When FeRbCs$_{3}$O$_{3}$ in P$\bar{1}$ is calculated with r2SCAN meta-GGA, the total magnetic moment per atom is 0.50 μB per atom.